Simulation summary

* Al₄AuPt₃Ca₂ (space group P-4m2, #115): r²SCAN electrons per atom (filled shells, Pt 5d) 9.2, band centre from the Fermi level (filled shells, Pt 5d) -3.84 eV, electrons per atom (filled shells, Au 5d) 9.6, band centre from the Fermi level (filled shells, Au 5d) -5.68 eV, electrons per atom (filled shells, Al 3p) 2.3, band centre from the Fermi level (filled shells, Al 3p) -3.49 eV
* URb₂BrCl₆ (space group P1, #1): r²SCAN+U electron mass (along b) 7.1 m_e
* Rh₄MgCa₂As₃ (space group P-4m2, #115): r²SCAN colour CIELAB (L*) 79, colour CIELAB (a*) -4, colour CIELAB (b*) 8, colour CIELAB (C*) 9
* SnGaBa₄ (space group P-1, #2): r²SCAN electrons per atom (filled shells, Ba 5p) 6.0, band centre from the Fermi level (filled shells, Ba 5p) -14.44 eV, electrons per atom (filled shells, Ga 4s) 1.5, band centre from the Fermi level (filled shells, Ga 4s) -5.53 eV, electrons per atom (filled shells, Ga 4p) 3.1, band centre from the Fermi level (filled shells, Ga 4p) -1.06 eV
* TcLiKCl₆ (space group P-31c, #163): r²SCAN+rVV10 volume 26 Å³/atom
* Ir₅Cr₂Mo (space group Fmm2, #42): r²SCAN mean Bader basin volume (Mo) 12.0 Å³, mean Bader basin volume (Cr) 9.4 Å³, mean Bader basin volume (Ir) 16.3 Å³
* Ir₂MgLaGe₂ (space group P-3m1, #164): r²SCAN field gradient Vzz (La) -7.10 ×10²¹ V/m², field gradient's asymmetry (La) 0.00, quadrupole coupling size (La) 35.4 MHz, highest NQR line (La) 7.58 MHz, field gradient Vzz (Mg) 0.71 ×10²¹ V/m², field gradient's asymmetry (Mg) 0.00
* PdSr₂BaO₅ (space group Immm, #71): HSE06 calculated least direct gap 1.51 eV, calculated band gap with spin-orbit coupling 1.20 eV, calculated least direct gap with spin-orbit coupling 1.53 eV
* ThAg₂Na₂S₄ (space group C2/m, #12): r²SCAN formation energy -1.3 eV/atom
* Ga3Bi (space group P4mm): r²SCAN formation energy 0.2 eV/atom
* GaPtLa (space group Pnma, #62): r²SCAN width of hyperbolic range 0.00 eV, mean interband ε2 from 800 to 2500 nm 50
* WLa₂LiO₆ (space group P2₁/c, #14): HSE06 calculated least direct gap 1.74 eV
* Fe₄V₅P₄ (space group I4/m, #87): r²SCAN log moment slope with log volume 1.53, hydrostatic bulk modulus 190 GPa
* AgTeSeO6 (space group P-31c): r²SCAN field gradient Vzz (O) -12.8 ×10²¹ V/m², field gradient's asymmetry (O) 0.83, quadrupole coupling size (O) 7.94 MHz, highest NQR line (O) 2.16 MHz
* hauerite (MnS₂): r²SCAN Curie Weiss temperature -623 K [experiment: Curie-Weiss temperature = -592 K]
* Al₃ZnMg₂ (space group R-3m, #166): r²SCAN wavelength (dip in reflectance) 650 nm, reflectance (dip in reflectance) 79 %